According to r2SCAN, wolframite-type nickel molybdate in P2/c (+2% biaxial strain in the (010) plane) (remark: not the ground state) has a lowest optical phonon at the zone centre (negative if imaginary) of 95.90 cm⁻¹. At the PET-OMat-S (machine-learned potential) level, trigonal Ca2CdP2 in P3m1 shows a formation energy of -0.89 eV per atom. According to MS0, Mg5SeS2Te2 in Imm2 has a mean electron effective mass of 0.26 electron masses. According to PBEsol, rhombohedral SrZrO3 (strontium zirconate) in R-3 (remark: doubtful: two programs disagree under PBEsol) has a lattice thermal conductivity along the c axis at 300 K of 5.810 W/(m K). Experimentally, SrZrO3 (Pnma) has a thermal conductivity of 0.0226 W/(cm K) (ceramic, 298.2 K, 88% dense).